Compound; Space group; Case; Functional; Remark; Result
Fe2Co3Pt3Ni4; #2; -; HSE; -; calculated energy gap 0.00 eV
Fe3CoPt4; #123; -; HISS; -; total magnetic moment per atom 1.68 μB per atom
TiTa2Si2Ge4; #5; -; r²SCAN; -; "average nearest-neighbor distance around Ge (CN = 10) 2.748 Å; average nearest-neighbor distance around Si (CN = 10) 2.740 Å"
YAg2Al2; #67; indium at the aluminum position (5-fold site), substitution level 1/12; AM05; -; average DOS within approximately ±0.4 eV of the Fermi level 0.512 states/eV per atom
Zr3Ti4As4; Immm; neutral Zr interstitial, 33-atom cell; r²SCAN; -; average DOS within approximately ±0.4 eV of the Fermi level 0.561 states/eV per atom
WAgCu; -; (100)-oriented slab, thickness ≈ 11 Å, Ru substituted for the outermost Ag; AM05; -; workfunction 4.42 eV
Te2As2S; #166; two-dimensional structure, 3-layer; r2SCAN+rVV10; -; IP 4.88 eV
Zr12PdIn3; #123; -; HSE; -; average DOS within approximately ±0.4 eV of the Fermi level 0.809 states/eV per atom
Mo3CrC4; #44; (100) slab, 4.3 Å thick film; BLYP; -; average DOS within approximately ±0.2 eV of the Fermi level 0.719 states/eV per atom
Nb10PtAu; P-1; -; GGA-PBEsol; -; incompressibility 199 GPa
TaW3; #123; scandium at the tantalum position, substitution level 1/8; GGA-PBEsol; -; substitutional energy 1.17 eV
ordered Cd0.25Hg0.75S0.5Te0.5; #160; neutral cadmium-site vacancy, 32-atom supercell, referenced to the pure elements; GGA-PBEsol; doubtful; E_form 1.51 eV